Computed values

Within r²SCAN, LaNi3 on an InGaAs2 (001) substrate is found to have an interfacial energy of -1.59 J/m^2.

Within r²SCAN, Ta2C on a diamond (111) substrate is found to have an interfacial energy of 4.24 J/m^2.

Within r²SCAN, LaSn3 on a 3C-SiC (001) substrate is found to have an interfacial energy of 1.68 J/m^2.

Within r²SCAN, Ni3Sn4 on a GaN (10-10) substrate is found to have an interfacial energy of 1.67 J/m^2.

ScP on a β-Ga2O3 (100) substrate was studied in r²SCAN, where its interfacial energy equals -1.88 J/m^2.

Y3Si5 on Si(111) was studied in r²SCAN, where its interfacial energy equals 0.24 J/m^2.

TiSi2 on a SiGe (001) substrate was studied in r²SCAN, where its interfacial energy equals 1.57 J/m^2.

ScRh3 on a GaAs (110) substrate was studied in r²SCAN, where its interfacial energy equals -0.27 J/m^2.

Within r²SCAN, PtSi on an InAs (110) substrate is found to have an interfacial energy of 0.65 J/m^2.

VSb2 on a 6H-SiC (000-1) substrate was studied in r²SCAN, where its interfacial energy equals 1.51 J/m^2.

Within r²SCAN, the Co/Pb interface is found to have an interfacial energy of 1.006 J/m^2 and an ideal work of separation of 1.702 J/m^2.

PtSi on a ZnTe (001) substrate was studied in r²SCAN, where its interfacial energy equals 0.95 J/m^2.

Rh2Ge on diamond(001) was studied in r²SCAN, where its interfacial energy equals 4.42 J/m^2.

La on a Cd2SeTe (001) substrate was studied in r²SCAN, where its interfacial energy equals -3.68 J/m^2.

Ti5Si3 on a Si (001) substrate, with Ge segregation was studied in r²SCAN, where its interfacial energy equals 0.94 J/m^2.

Within r²SCAN, Rh2Si on a Si (001) substrate is found to have an interfacial energy of 0.46 J/m^2.

Within r²SCAN, V3Rh on a c-BN (110) substrate is found to have an interfacial energy of 3.57 J/m^2.

Within r²SCAN, Pd on a BAs (110) substrate is found to have an interfacial energy of -0.54 J/m^2.

RhAs on a Si (110) substrate was studied in r²SCAN, where its interfacial energy equals 0.08 J/m^2.

Within r²SCAN, CaGe on a β-Ga2O3 (001) substrate is found to have an interfacial energy of -2.75 J/m^2.

TaPd2 on ZnTe(001) was studied in r²SCAN, where its interfacial energy equals 0.95 J/m^2.

Ta2AlC on a Si (111) substrate was studied in r²SCAN, where its interfacial energy equals 1.26 J/m^2.

Within r²SCAN, Ti4P3 on AlN(000-1) is found to have an interfacial energy of 2.10 J/m^2.

NbRh on BP(110) was studied in r²SCAN, where its interfacial energy equals 1.06 J/m^2.